Compound & Space group & Theory & Remark & Result \\
\hline
CoMnTeO6 & P42nm & r2SCAN+U & - & net magnetic moment μ 0.7 Bohr magnetons per atom \\
Cd2SnBr6 & C2/m & r2SCAN+rVV10 & - & electron m* (∥ b) 0.40 mₑ; effective electron mass in the c direction 0.55 mₑ; effective mass of electrons normal to the (100) plane 1.0 mₑ \\
Rb4ZnF6 & R-3c & r2SCAN shifted to the HSE06 gap & - & optical absorption edge at 1 μm⁻¹ (direct transitions only) 7.80 eV; computed optical absorption onset relative to Eg 0.87 eV; optical absorption edge at 10 μm⁻¹ (direct transitions only) 8.61 eV; direct contribution to the absorption coefficient at 589 nm 0.00 per μm; ideal PCE at 0.5 μm absorber thickness (direct transitions only) 0.0 % \\
Ta2NbSb & P42/mmc & r²SCAN & - & CIELAB lightness L* 79; CIE 1976 a* coordinate 0.00; b* (CIELAB color) -2; C* 2 \\
Ca3P3N7 & P2/c & r²SCAN & - & K/G 2.10; longitudinal acoustic velocity 7.34 km s⁻¹; shear wave velocity 3.96 km s⁻¹; mean sound velocity vm 4.42 km s⁻¹; θ_Debye 570 K; glass limit of κ_lat 1.6 W/(m·K) \\
Gd (gadolinium) & Cmme & r²SCAN & - & imaginary part of the interband dielectric function at 0.5 eV 51; imaginary part of the interband dielectric function at 0.75 eV 49; imaginary part of the interband dielectric function at 1 eV 37; imaginary part of the interband dielectric function at 1.25 eV 28; imaginary part of the interband dielectric function at 1.5 eV 20; imaginary part of the interband dielectric function at 2 eV 15 \\
Ti2CuH2 & I4/mmm & r²SCAN & metallic, and in good metals electrons carry most of the heat & K/G 4.37; longitudinal acoustic velocity 5.93 km s⁻¹; shear wave velocity 2.48 km s⁻¹; mean sound velocity vm 2.81 km s⁻¹; θ_Debye 388 K; glass limit of κ_lat 1.3 W/(m·K) \\
BaAu6Bi2 & Immm & r2SCAN+rVV10 & - & EFG tensor eigenvalue Vzz for Ba -6.73 ×10²¹ V/m²; EFG asymmetry (Ba) 0.66; absolute value of the nuclear quadrupole coupling constant of barium 38.4 MHz; highest nuclear quadrupole resonance frequency of barium 20.5 MHz; EFG tensor eigenvalue Vzz for Bi 42.0 ×10²¹ V/m²; EFG asymmetry (Bi) 0.50 \\
MoNi2B4 & Immm & r²SCAN & metallic, and in good metals electrons carry most of the heat & K/G 2.30; longitudinal acoustic velocity 7.97 km s⁻¹; shear wave velocity 4.18 km s⁻¹; mean sound velocity vm 4.67 km s⁻¹; θ_Debye 686 K; glass limit of κ_lat 2.2 W/(m·K) \\
LaN2 & C2/c & r²SCAN & - & absolute value of the nuclear quadrupole coupling constant of nitrogen 0.921 MHz; highest nuclear quadrupole resonance frequency of nitrogen 0.879 MHz \\
Sr6Au2Zn & Fmmm & r2SCAN+rVV10 & - & mean Bader charge on strontium atoms 0.97 e; mean Bader charge on gold atoms -2.04 e; mean Bader charge on zinc atoms -1.77 e \\
MgCdSnF6 & P312 & r²SCAN & - & energy separation ΔE to the next valence band 2.43 eV \\
MgTi4GaC2 & P-6m2 & r²SCAN & - & mean interband ε″ (800–2500 nm) 27 \\
ScNiAuZn & F-43m & r²SCAN & - & DOS at the Fermi level 0.50 per eV per atom \\
Y3Pt & Pnma & r²SCAN & - & total spin moment (SOC included) 0.59 μB per formula unit \\
Ta5Pt3 & Cmmm & r²SCAN & - & real part of the dielectric constant at a wavelength of 633 nm -6.4; dielectric loss factor ε″ at 633 nm wavelength 24 \\